| Formula | Space group | Case | Method | Result |
|---|---|---|---|---|
| IrNi7 | Fm-3m | In substituting for Ir, 1 in 4 | HISS | density of states within about 0.4 eV of the Fermi level 0.234 states/eV per atom; spin polarisation near the Fermi level -28.18 %; largest spin moment on one atom 1.129 μB |
| Sr$_{2}$Pd (001) | Pnma | 9.6 Å thick layer | LDA | density of states within about 0.4 eV of the Fermi level 0.530 states/eV per atom |